| formula | symmetry | case | theory | remark | net magnetization [μB/atom] |
|---|---|---|---|---|---|
| GaNi₂Hf₂ | - | slab model of the (101) surface, ~12 Å thick, indexed on the ordered crystal's axes, outermost Ni replaced by Fe | HSE06 | - | 0.1 |
| hexagonal Ni₃Rh (0001) surface | P6₃/mmc | d_slab = 4.1 Å | PBEsol | - | 0.8 |
| hexagonal SnMn₃ (0001) surface | P6₃/mmc | d_slab = 4.2 Å | r2SCAN | - | 2.6 |
| Zr4FeRu3Co16 | P-43m | - | PBEsol | - | 1.1 |
| tetragonal FeVTa₂ (110) surface | P4/mmm | d_slab = 4.3 Å | HSE06 | - | 0.7 |
| orthorhombic Zn₂MnN₃ (100) surface | Cmc2₁ | d_slab = 14.1 Å | WC | not the ground state | 0.3 |
| tetragonal Co₅BSi₂ (101) surface | I4/mcm | d_slab = 9.6 Å | PBEsol | - | 0.4 |
| tetragonal Ga₂Co₂Sr (100) surface | P4/nmm | d_slab = 4.2 Å | PBEsol | - | 0.2 |